DFT results

slab model of the tetragonal HfO2 (110) surface (P42/nmc, free-standing, 6 cation layers), 2 adsorbed HF per face per 26 Å² surface unit cell, indices based on a 3.6 × 3.6 × 5.2 Å unit cell by LDA on r2SCAN+rVV10 geometries (remark: not checked against measurements; it may have no barrier to the lower form; sensitive to the arrangement of H; only metastable) -> magnitude of the vacuum-level offset between the two faces 0.00 eV
a free-standing (110) film of 8 cation layers cut from cubic (fluorite, Fm-3m) CeO2, with 2 × (O replaced by NH) on each face per 42 Å² cell by r2SCAN+rVV10 (remark: not checked against measurements; sensitive to the arrangement of H) -> magnitude of the vacuum-level offset between the two faces 0.00 eV, ΔIP vs. bare film (bulk VBM reference, mean of both surfaces) 0.00 eV
slab model of the tetragonal ZrO2 (100) surface (P42/nmc, free-standing, 8 cation layers), 3 adsorbed H2O per face per 37 Å² surface unit cell, indices based on a 3.6 × 3.6 × 5.2 Å unit cell by r2SCAN+rVV10 (remark: not checked against measurements; some molecules are loosely bound and turn easily; sensitive to the arrangement of H) -> magnitude of the vacuum-level offset between the two faces 0.01 eV
a free-standing (010) film of 6 cation layers cut from monoclinic (P21/c) Hf0.5Zr0.5O2, Hf and Zr in alternate planes, with 4 H2O taken up on each face per 27 Å² cell by HSE06 on r2SCAN+rVV10 geometries (remark: not checked against measurements; some molecules are loosely bound and turn easily; sensitive to the arrangement of H) -> magnitude of the vacuum-level offset between the two faces 1.21 eV, ΔIP vs. bare film (bulk VBM reference, mean of both surfaces) -1.93 eV
substrate-free ultrathin film of anatase-type TiO2 (parent space group I41/amd, (100) orientation, 8 cation layers), 2×1 in-plane cell, uptake of 7 HF per face per 72 Å² by r2SCAN on r2SCAN+rVV10 geometries (remark: not checked against measurements; some molecules are loosely bound and turn easily; sensitive to the arrangement of H) -> magnitude of the vacuum-level offset between the two faces 0.00 eV
free-standing β-Ga2O3 (001) slab (C2/m phase) with 6 cation layers, indexed on a 12.2 × 3.0 × 5.8 Å cell, 2×1 cell, with 2 × (O replaced by NH) on each face per 37 Å² cell by LDA on r2SCAN+rVV10 geometries (remark: not checked against measurements; sensitive to the arrangement of H) -> magnitude of the vacuum-level offset between the two faces 0.00 eV
freestanding corundum-type Al2O3 (α phase, R-3c) nanosheet with (01-12) faces and a thickness of 8 cation layers, 3 adsorbed H2O per face per 24 Å² surface unit cell, indices based on a 4.8 × 4.8 × 13.0 Å unit cell by r2SCAN+rVV10 (remark: not checked against measurements; some molecules are loosely bound and turn easily; sensitive to the arrangement of H) -> magnitude of the vacuum-level offset between the two faces 0.00 eV, ΔIP vs. bare film (bulk VBM reference, mean of both surfaces) -1.00 eV